Simulation summary

When In₂MnZr₆ (#189) is calculated with DFT (r2SCAN), the cell length a is 8.137 Å and the c lattice constant is 3.389 Å.

When Ir₂Mo₅Ti (#115) is calculated with DFT (r2SCAN), the cell length a is 4.981 Å and the c lattice constant is 4.954 Å.

We ran DFT (PBEsol) on Hg₆CdTe₇ (#1) and found that its cell length a is 4.605 Å, its b is 7.965 Å and its c lattice constant is 13.80 Å.

When Mo₂NbTa (#47) is calculated with DFT (r2SCAN), the cell length a is 3.216 Å, the b is 4.470 Å and the c lattice constant is 4.640 Å.

We ran DFT (r2SCAN) on RuAl3 (P42/mnm) and found that its cell length a is 6.490 Å and its c lattice constant is 6.552 Å.

When AlCoIrMn (#216) is calculated with DFT (PBEsol), the cell length a is 5.834 Å.

We ran DFT (r2SCAN) on MoW₉Ta₂ (#164) and found that its cell length a is 4.498 Å, its c lattice constant is 11.06 Å, its mass per unit volume is 18.10 g cm⁻³, its mean distance to the closest neighbouring atom is 2.740 Å and its minimum distance between any two atoms is 2.724 Å.

We ran DFT (r2SCAN) on a La dopant on a Ca site (LaCa) (next to 4 Ca and 12 Pd) in Pd₈Ca₃Ba (#156) (on 1 of 9 sublattice sites) and found that its cell length a is 5.495 Å, its c lattice constant is 9.032 Å, its mean distance between the dopant and its 16 nearest neighbours is 3.256 Å and its ΔV_atom/V_atom is 0.626 %.